Calculated properties

formula, space group, case, method, remark, result, lab value
C (carbon), No. 166, "freestanding sheet, 1L nanosheet", LDA, -, work function 4.49 eV, "C (graphene): work function = 4.5 eV (monolayer, neutral graphene)"
In2SeS, No. 160, "freestanding sheet, thickness of 3 layers", RPBE+D3, -, calculated smallest direct gap 1.018 eV, -
Ca3MgF8, Pm-3m, -, PBEsol, -, static dielectric constant 10.2, -
LaRhSi3, No. 107, "(100) slab, slab thickness = 12.7 Å", PBE, -, calculated band gap 0.00 eV, "bulk LaRhSi3 (tI10 (BaNiSn3 type), I4mm): band gap = 0 eV (a metal, no gap)"
GaBNSb, No. 31, -, vdW-DF-cx, -, density of states within about 0.4 eV of the Fermi level 0.099 states/eV per atom, -
VW4Ge3Si7, No. 8, "neutral vacant silicon site (site 4 of 7), supercell of 30 atoms", LDA, -, density of states within about 0.4 eV of the Fermi level 0.385 states/eV per atom, -
InGaAsSb, No. 160, "tin substitutional on gallium, 1 out of 7", PET-OMAD-S (machine-learned potential), -, substitution energy 0.39 eV, -
B33 HfNi, Cmcm, "(001) surface, 12.0 Å film", PBEsol, -, work function 4.12 eV, -
BiSbTe3, C2/m, -, r2SCAN+rVV10, doubtful: it includes the strain energy of another functional's geometry, formation energy -0.19 eV/atom, -
MgP2O6 (magnesium metaphosphate), No. 12, -, r2SCAN, -, mean electron effective mass 0.47 m_e, -
BaH2GeO4, No. 122, -, r2SCAN, -, calculated band gap 4.94 eV, -
Ge2Sc2Se5, No. 164, "freestanding sheet, 1L nanosheet", LDA, -, formation energy -1.01 eV/atom, -
In4Al2As5Sb, Cm, "neutral In-on-Al antisite (next to 4 As), 36-atom cell, from the pure elements", r2SCAN, -, formation energy 0.41 eV, -
Zr2Ga, I4/mcm, "(101) surface, 4.2 Å film", r2SCAN, -, density of states within about 0.2 eV of the Fermi level 1.247 states/eV per atom, -
chalcopyrite AgGaSe2, I-42d, "Sb substituting for Se, 25% Sb", HSE06, doubtful, net spin moment of the cell 0.998 μB, -
TaNbP2O10, No. 99, -, PBEsol, -, volume 12.0 Å³/atom, -